[Zr(C3H2O4)2(OH)(H2O)2]− in water, pentagonal bipyramidal, singlet, ligand bound by 4 carboxyl O; ligand, in any protonation state: malonate by B3LYP-D4/C-PCM with no outer waters -> bond distance from zirconium to the nearest carboxyl oxygen of the ligand 2.128 Å, maximum Zr–O(carboxyl) bond distance 2.182 Å, Zr–OH bond length 1.977 Å, Zr–O(H2O) bond length 2.320 Å